1. α-cristobalite SiO₂(101) slab bearing 4.9 single silanols (≡Si-OH) per square nanometer of surface, band of the rock of CH3 bonded to O (2 modes per cell) at the reacting site after the step O-HfCl3* + MeOH → O-HfCl2(OMe)* + HCl (earlier: HfCl4 binds at O-H and loses Cl as HCl), in-plane cell area of 1.6 nm²: r2SCAN+rVV10 (remark: such values missed their lab check in r2SCAN+rVV10; the product may have lower forms) lowest harmonic normal-mode frequency within the band 1172 cm⁻¹, harmonic wave number of the uppermost mode in the band 1182 cm⁻¹